First-principles data

At the r2SCAN+U+rVV10 level, Fe3(SO4)4·14H2O (P-1) shows an energy above hull of 2 meV/atom and a density of 2.28 g/cm³. Experimentally, it has a density of 2.17 g/cm³ (römerite).
According to r2SCAN, Sc2ZrPt (Cmcm) has a hydrostatic bulk modulus of 75.9 GPa.
According to r2SCAN+rVV10, Ba4N2IBr (R-3m) has a mean Bader charge (Ba) of 1.33 e, a mean Bader charge (N) of -1.86 e, a mean Bader charge (I) of -0.79 e and a mean Bader charge (Br) of -0.82 e.
According to r2SCAN, V12Sn3Sb (Pmmm) has a resistivity times mean free path along worst axis of 53.9 ×10⁻¹⁶ Ω m².
According to r2SCAN, CaScRh4 (F-43m) has a states at the Fermi level of 0.64 per eV per atom.
At the r2SCAN+rVV10 level, Bi3SBr7 (P3m1) shows an electron density of states mass of 0.82 m_e, an effective density of conduction states at 300 K of 1.9e+19 per cm³, a distance to the next conduction band of 0.49 eV, a hole mass of 3.1 m_e, a hole density of states mass of 11 m_e and an effective density of valence states at 300 K of 8.6e+20 per cm³.
At the r2SCAN level, YSc2Mg (Immm) shows a states at the Fermi level of 1.29 per eV per atom.
At the r2SCAN level, CrNi6Pt2 (C2/m) shows an electrons per atom (filled shells, Cr 3d) of 5.1, a band centre from the Fermi level (filled shells, Cr 3d) of -2.03 eV, an electrons per atom (filled shells, Ni 3d) of 8.8, a band centre from the Fermi level (filled shells, Ni 3d) of -2.09 eV, an electrons per atom (filled shells, Pt 5d) of 9.0 and a band centre from the Fermi level (filled shells, Pt 5d) of -3.98 eV.